First-principles data

N on O's site in amorphous InGaZnO4 (cooled at 270 K/ps), at an O site originally bonded to Ga at 1.87 Å, Zn at 2.03 Å, Zn at 2.05 Å, In at 2.26 Å by DD-PBE0 (remark: a learned potential made the glass; not checked against measurements, and a related check on crystals missed; one site in one model) -> (-/+) level's depth below the conduction band minimum 1.54 eV, (-/+) level relative to the valence band maximum 1.96 eV
titanium at the coincidence-site-lattice interface between rhodium (111) and titanium-terminated TiN(111), lowest-energy site, one solute atom per 1.00 nm², 16:13 surface unit cell match, twist angle 13.9°, TiN strain -0.4% and -0.4% by r²SCAN (remark: an idealized interface, with no sites tried inside the TiN) -> r_min(Ti–Rh) measured from the solute 2.65 Å, Bader charge on the Ti solute atom 1.54 e, m_Hirshfeld of the Ti solute 0.00 Bohr magnetons, Ti solute Voronoi volume 13.8 Å³
water attack on the SiN_x model cluster SiF3-NHSiH3 in the aqueous phase with rupture of the Si–N bond, associative pathway in pure water, 3 extra explicit H2O by LC-ωPBE-D3(BJ)/SMD//B3LYP-D4 (remark: this method missed its lab check; the change with temperature is unreliable; ωB97M-V's Si-N barriers are far below those from measured etch rates) -> log10 of the Eyring rate constant per bond (s⁻¹) in pure water at 80 °C 7.3, log10 of the Eyring rate constant per bond (s⁻¹) in pure water at 160 °C 7.0
wurtzite GaN doped with 8.33% B on the cation sites, (0001) film, -3% biaxial strain, one Ga44B4N48 SQS by DFT-LDA (remark: not checked against measurements) -> lattice constant a 3.008 Å, lattice parameter c 5.135 Å
D022 Al3Hf, Al3Ti-type structure by GGA-PBEsol -> a 3.9128 Å, c 8.8338 Å; vs expt.: a = 3.893, c = 8.925 Å (D022)
Al(CH3)F2 adsorbed on the Rh(211) surface by rev-vdW-DF2 (remark: some starts fell apart, so it may be short-lived) -> ΔZPE of adsorption 0 eV, Bader charge on the adsorbate (net) 0.36 e, work function shift on adsorption at 1 adsorbate per 1.07 nm² 0.39 eV, harmonic ν_max of the adsorbate 3006 1/cm
bare Mo(110) slab, surface Mo atom (bonded to H and 10 Mo, and to C and Ga of the adsorbate; 0.1 Å above the adsorbate-free surface's top heavy atom; one of 2 alike) beside intact adsorbed GaEt3, adsorbed at an areal density of 0.89/nm² by r2SCAN+rVV10 (remark: at best metastable, as a reacted form is lower) -> Mo–H bond length 2.08 Å, shortest Mo-Mo bond distance 2.71 Å, maximum Mo–Mo bond length 3.18 Å, Mo–C bond length to the adsorbate 2.60 Å, Mo–Ga bond length to the adsorbate 2.69 Å
the gas-phase reaction Hf(OMe)4(OH2) → Hf(OMe)4 + H2O by a collision-limit estimate on CCSD(T)//PBE0-D3(BJ) (remark: not checked against measurements; at the collision or kT/h limit) -> log10 of an upper bound on the high-pressure rate constant in s⁻¹ at 400 °C 13.1
bare Si(100), with buckled dimers (p(2×2)), C atom (bonded to 2 H, and to 2 Si of the surface) of intact adsorbed CH2, coverage 0.85 per nm² by r2SCAN ΔSCF on r2SCAN+rVV10 geometries -> C 1s BE (vs. E_vac of the adsorbate-free surface, one-point calibration to experiment) 288.60 eV
gas-phase reaction CoCp(C2H4)(CO) → CoCp(C2H4) + CO by ωB97M-V//PBE0-D3(BJ) (remark: this method missed its lab check; unsure, as CCSD(T) disagrees) -> BDE at 298 K 86.5 kJ/mol, Gibbs free energy change of the reaction at 298 K and 1 bar 34 kJ/mol, Gibbs free energy change of the reaction at 500 K and 1 bar -1 kJ/mol, Gibbs free energy change of the reaction at 700 K and 1 bar -36 kJ/mol
TiO2 glass, one Ne atom, at the saddle point of the hop through one cell's limiting aperture, a ring window of 5 Ti and 5 O atoms, centered 1.34 Å from the closest atom of the undeformed glass, nearest contact Ne–O 2.27 Å by r2SCAN+rVV10 (remark: a learned potential made the glass; bonds of the glass change; the top is approximate, as no saddle converged) -> highest harmonic frequency of the guest (host atoms fixed) 350 1/cm, 2nd highest harmonic frequency of the guest (host atoms fixed) 260 1/cm
amorphous SiO2 with 4.1 OH per nm², band of the symmetric C-H stretch of CH3 bonded to N (2 modes per cell) at the reacting site after the step O-H* + SiMe3(NMe2) → O-SiMe2(NMe2)* + CH4, 1.5 nm² cell by rev-vdW-DF2 (remark: one small patch, and a learned potential made the glass; the product may have lower forms) -> average length of the stretching bonds 1.106 Å